Calculated properties

gas-phase ligand-exchange reaction TiH2I2 + SiH4 → TiH3I + SiH3I | r2SCAN-D4//ωB97X-D3(BJ) (remark: not checked against measurements) | reaction enthalpy at 298 K 130.5 kJ/mol